Calculated properties

| formula | space group | functional | result |
|---|---|---|---|
| Sr7H12At2 | P-6 | r2SCAN meta-GGA | E above hull 30 meV per atom; mass density 4.57 g/cm^3; formation energy per atom including spin-orbit coupling -0.772 eV atom⁻¹ |
| La4CuTe3 | P2/c | r2SCAN+rVV10 | magnetic moment 0.07 μ_B/atom |
| CaCl12Cs4Sn3 | #229 | r2SCAN+rVV10 | DOS-weighted average of E − E_VBM over occupied Cl 3p states -3.72 eV |
| CHf2N | #123 | r2SCAN meta-GGA | ε″ (interband, 0.5 eV) 18; ε″ (interband, 0.75 eV) 16; ε″ (interband, 1 eV) 14; ε″ (interband, 1.25 eV) 6.9; ε″ (interband, 1.5 eV) 4.5; ε″ (interband, 2 eV) 3.3 |